Calculated properties

crystal; system; theory; remark; core-level Al 2p binding-energy shift (relative to the perfect crystal) [eV]
α-aluminium oxide; missing Al atom adjacent to Cl substituting for O (VAl–ClO), charge -2, atom: Al with 5 O at 1.77 to 2.08 Å and 1 Cl at 2.25 Å, 2.2 Å from the defect; HSE06 ΔSCF on r2SCAN geometries; such values missed their lab check, which had only other elements; -0.75